Computed values

Q: What does SevenNet-0 (machine-learned potential) give for PdAuSn<sub>8</sub> (#21)?
A: The softest optical mode frequency at q = 0 (negative if unstable) is 18.83 1/cm.

Task: estimate the DFT (PBE) result for In<sub>Si</sub> (site 2 of 5) in Ge<sub>9</sub>Si<sub>5</sub> (#8) (1 in 15).
Answer: calculated E<sub>LUMO</sub> − E<sub>HOMO</sub> 0.000 eV

Task: estimate the MACE-MPA-0+D3(BJ) (machine-learned potential) result for NaLiTaNbO<sub>6</sub> (#146).
Answer: bulk modulus K 111 GPa

Q: What does DFT (PBE) give for a (10-10) film of ZrN (about 8 Å thick, with Nb for the outermost Zr)?
A: The density of electronic states g(E) within roughly 0.2 eV on either side of the Fermi level is 0.409 states/eV per atom.

Q: What does PBE+D3(BJ) give for a 2D sheet of Sb2SSeTe (R3m) (layer count 3)?
A: The cleavage energy is 0.43 J/m^2.

Task: estimate the SevenNet-l3i5 (machine-learned potential) result for NbCo<sub>2</sub>Ni (#123).
Answer: bulk modulus K 232 GPa

Q: What does PET-OMAD-S (machine-learned potential) give for the (10-10) surface of MoP (P63/mmc) (14.0 Å film)?
A: The surface energy γ is 1.50 J/m^2.

Q: What does SevenNet-l3i5 (machine-learned potential) give for YLuGe<sub>2</sub>O<sub>7</sub> (#5)?
A: The enthalpy of formation is -2.63 eV per atom.

Task: estimate the DFT (PBEsol) result for the (1 1 0) surface plane of NiCuAl<sub>2</sub> (#123) (6.1 Å film).
Answer: density of electronic states g(E) within roughly 0.2 eV on either side of the Fermi level 0.411 states/eV per atom

Task: estimate the PBE+D3(BJ) result for a sheet of Bi<sub>2</sub>Te<sub>3</sub> (#166) (1 layer).
Answer: cleavage energy 0.47 J/m^2

Q: What does r2SCAN meta-GGA give for the (11-20) face of O3-LiCoO2 (film 8.5 angstroms in thickness) (remark: doubtful: it includes the strain energy of another functional's geometry)?
A: The surface energy γ is 2.58 J/m^2.

Task: estimate the DFT (PBEsol) result for the (1 1 0) surface plane of LaPtGe (#109) (6.1 Å film).
Answer: vacuum work function 3.54 eV

Task: estimate the DFT (PBEsol) result for the (11-20) surface of RhCo (R-3m) (3.9 Å film).
Answer: vacuum work function 4.41 eV

Q: What does DFT (PBE) give for S substituting for O in Mn3O4 (I41/amd) (1 in 16) (remark: not the ground state)?
A: The a-axis lattice constant is 5.872 angstrom, the c lattice constant is 9.812 angstrom, the average distance from the dopant site to its 3 nearest neighbors is 2.302 angstrom and the ΔV/V (per-atom volumes) is 3.855 %.

Task: estimate the DFT-LDA result for neutral Al<sub>Ta</sub> in HfTaAlC (#164) (32-atom cell, from the pure elements) (remark: doubtful: it includes the strain energy of another functional's geometry).
Answer: defect formation enthalpy ΔH<sub>f</sub> 1.94 eV

Q: What does MACE-MPA-0 (machine-learned potential) give for the (0 1 0) surface plane of TiTaNbC<sub>3</sub> (#44) (4.4 Å film)?
A: The surface energy γ is 2.05 J/m^2.

Q: What does r2SCAN meta-GGA give for the (10-10) surface plane of Hf<sub>2</sub>CN (#164) (5.4 Å film)?
A: The vacuum work function is 3.59 eV.

Task: estimate the EAM (force field) result for the (1 1 0) surface plane of PdNiAg<sub>2</sub> (#47) (4.6 Å film).
Answer: surface energy γ 1.15 J/m^2

Q: What does r2SCAN meta-GGA give for Al<sub>5</sub>P<sub>3</sub>Sb<sub>2</sub> (#8)?
A: The hole effective mass (harmonic mean over directions) is 0.319 m_0.

Task: estimate the MACE-MPA-0 (machine-learned potential) result for neutral V<sub>Th</sub> in YTh<sub>3</sub> (#221) (32-atom cell, Th-rich).
Answer: defect formation enthalpy ΔH<sub>f</sub> 1.86 eV

Task: estimate the DFT (PBEsol) result for the (11-20) surface plane of InAlNSb (#156) (3.9 Å film).
Answer: average nearest-neighbour interatomic distance 2.065 angstrom, z<sub>max</sub> − z<sub>min</sub> of the slab's atomic positions 3.288 angstrom and shortest nearest-neighbor distance 1.787 angstrom

Q: What does DFT (PBEsol) give for the (11-20) surface plane of SiSn (#156) (8.5 Å film, hydrogen-capped)?
A: The ionization potential is 4.59 eV.

Task: estimate the PBE+D3(BJ) result for W2MoS5Se (Cm).
Answer: volume per atom 17.8 Å³ per atom

Q: What does DFT-LDA give for a (110) film of TlI (about 15 Å thick, with K for the outermost Tl)?
A: The ionization potential is 4.95 eV.

Task: estimate the HSE06@PBE result for In<sub>3</sub>Al<sub>3</sub>As<sub>5</sub>P (#8).
Answer: calculated E<sub>gap</sub> 1.40 eV

Task: estimate the PBE+D3(BJ) result for a sheet of ZnPTe<sub>3</sub> (#12) (2 layers).
Answer: ionization potential 4.77 eV

Task: estimate the PET-OMAD-S (machine-learned potential) result for the (11-20) surface plane of h-WO<sub>3</sub> (#191) (12.4 Å film).
Answer: surface energy γ 1.35 J/m^2

Q: What does DFT (PBEsol) give for a (110) film of InSb (about 9 Å thick, with P for the outermost Sb)?
A: The ionization potential is 4.87 eV.

Q: What does DFT (PBE) give for the (100) surface of LaSbTe (P4/nmm) (4.4 Å film)?
A: The ionization potential is 4.89 eV.

Task: estimate the PET-MAD-S 1.6+D3(BJ) (machine-learned potential) result for the (11-20) surface plane of In<sub>2</sub>GaSbAs<sub>2</sub> (#156) (4.4 Å film).
Answer: surface energy γ 0.59 J/m^2

Q: What does DFT (PBE) give for the (1 0 0) surface plane of ZrSiS (#129) (8.8 Å film)?
A: The vacuum work function is 4.61 eV.

Q: What does revPBE give for LaNi<sub>2</sub>Si<sub>2</sub> (#69)?
A: The calculated E<sub>gap</sub> is 0.00 eV.